First-principles data

Ge dangling bond with three Ge back-bonds in the near-interface region of Ge(001) covered by GeO2, 1.5 Å into the Ge from interface 2, total charge 0, reaction: Ge• + HCl → Ge-Cl + H by r2SCAN (remark: one path at one site in one model; the released atom ends up bonded, not free; an end point may not be fully relaxed; not checked against measurements) -> final-state energy on the reaction path, measured from the unreacted neutral dangling bond and isolated HCl 1.10 eV